crystal & space group & theory & depth of absorption at 30.4 nm by TDDFT [nm] & depth of absorption at 58.4 nm by TDDFT [nm] & reflectance at 30.4 nm by TDDFT [%] & reflectance at 58.4 nm by TDDFT [%] \\
\hline
AlAcLi$_{2}$S$_{4}$ & Ama2, orthorhombic & DFT (r2SCAN) & 191.4 & 13.5 & 0.25 & 7 \\